DFT results

| formula | case | method | remark | segregation energy from a substitutional site in bulk Rh (negative if bound) (most stable site) [eV] |
|---|---|---|---|---|
| Rh (fcc) sigma-9 (221)[1-10] symmetric tilt boundary containing Ni | A = 0.87 nm² per solute | r²SCAN | this method missed its lab check | -0.10 |